## NbW2Mo (Immm), (010) surface, 6.7 Å film
HSE06 results
remark: doubtful: it includes the strain energy of another functional's geometry
surface energy per unit area: 3.53 J m-2

## FeCoNi2 (P-3m1), (11-20) surface, 7.4 Å film
optB88-vdW results
electron work function: 4.20 eV

## Ga2SiSe (I-42d)
DD-r2SCANH results
computed largest spacing between adjacent energy levels near the Fermi level: 1.826 eV
computed occupied-unoccupied gap: 1.826 eV

## PdAu$_2$Cu$_2$Zn$_2$ (C2/m, no. 12), (001)-oriented surface, 6.3-Å-thick slab
r2SCAN+SOC results
remark: doubtful: it includes the strain energy of another functional's geometry
surface energy per unit area: 1.46 J m-2

## PbCdSnS$_3$ (P3m1, no. 156), (11$\bar{2}$0)-oriented surface, 4.0-Å-thick slab
MS0 results
computed bandgap energy: 2.13 eV

## Ta$_{13}$W$_3$ (Amm2, no. 38), neutral O at an interstitial site, Ta-rich environment, 32 atoms per supercell
r2SCAN+D3(BJ)-ATM results
remark: doubtful: it includes the strain energy of another functional's geometry
defect formation enthalpy ΔH$_f$: -4.07 eV

## Cs$_5$AgBr$_4$ (I4/mmm, no. 139), (110)-oriented surface, 7.2-Å-thick slab
PBEsol+D3 results
remark: doubtful: it includes the strain energy of another functional's geometry
surface energy per unit area: 0.20 J m-2

## LaAu$_5$Ga$_2$Sn (P4/mmm, no. 123), Zn substituting for Ga, sublattice concentration 1/8
r²SCAN results
substitution energy E$_{sub}$: 0.25 eV

## MgYAl, film, in (10$\bar{1}$0) orientation,, thickness ≈ 9 Å, Lu substituted for the outermost Y
mBEEF results
electron work function: 3.89 eV

## Ti$_3$Ag$_3$S$_8$ (R$\bar{3}$m, no. 166), neutral Ti-on-Ag antisite (4-fold site), 28 atoms/cell
r²SCAN results
average nearest-neighbor outward relaxation at the defect site: -0.166 Å
max. displacement of host atoms: 0.172 Å

## PtIn$_2$ (I4/mcm, no. 140), (101)-oriented surface, 10.6-Å-thick slab
r2SCAN+SOC results
remark: doubtful
near-Fermi-level density of states (DOS, window half-width ≈ 0.2 eV): 0.454 states/eV per atom

## Zr2Pt3S5Se5 (P3m1), As substituting for Se (site 5 of 5), 1 in 15
r2SCAN+D3(BJ) results
computed occupied-unoccupied gap: 0.000 eV